First-principles data

r2SCAN+D3(BJ) run on As2F2HfO6 in P-3m1 finished: min. optical phonon freq. at Γ (imag. as negative) = -40.48 cm^-1
EAM (force field) run on B2 nickel monoaluminide in Pm-3m, [110] axis strained uniaxially by -1% finished: min. optical phonon freq. at Γ (imag. as negative) = 320.1 cm^-1
DFT (PBEsol) run on Cu6NiZn in P4/mmm finished: min. optical phonon freq. at Γ (imag. as negative) = 122.0 cm^-1, phonon-limited basal-plane resistivity at 300 K = 4.166 μΩ-cm, c-axis electron-phonon resistivity at 300 K = 3.501 μΩ-cm, electron-phonon interaction constant lambda = 0.137, mean free path of electrons at 300 K = 24.04 nm
r2SCAN+D3(BJ) run on S3Se5 in P1 finished: min. optical phonon freq. at Γ (imag. as negative) = 27.08 cm^-1
PET-OMAD-S (machine-learned potential) run on CoHfNiSi3 in R3m, +1% (0001) biaxial strain finished: min. optical phonon freq. at Γ (imag. as negative) = 104.1 cm^-1
optPBE-vdW run on Pt2AuCu3 in P4/mmm finished: min. optical phonon freq. at Γ (imag. as negative) = 76.27 cm^-1
AM05 run on LiPSr in P-6m2, -2.4% (11-20) biaxial strain finished: min. optical phonon freq. at Γ (imag. as negative) = 145.0 cm^-1
DFT (PBEsol) run on CGe2PbSi2 in P3m1 finished: min. optical phonon freq. at Γ (imag. as negative) = 55.49 cm^-1
hybrid DFT (HSE06) run on Ge3LaPt in I4mm, under uniaxial strain of +3% in the [001] direction, other dimensions fixed finished: min. optical phonon freq. at Γ (imag. as negative) = 73.32 cm^-1
DFT (r2SCAN) run on B2LaORh2 in I4/mmm finished: min. optical phonon freq. at Γ (imag. as negative) = 113.5 cm^-1
rVV10 run on CdI2-type hafnium ditelluride, at 0.5 GPa finished: min. optical phonon freq. at Γ (imag. as negative) = 86.34 cm^-1
DFT (PBEsol) run on LaAlGe in P-6m2 finished: min. optical phonon freq. at Γ (imag. as negative) = 39.23 cm^-1